DFT results

1. wurtzite AlN containing 16.7 at.% scandium relative to total cations, (0001) film, equibiaxial strain -2%, one SQS realization, cell contents Al$_{40}$Sc$_8$N$_{48}$: DFT-LDA (remark: not checked against measurements) stiffened longitudinal acoustic velocity along c 10.11 km/s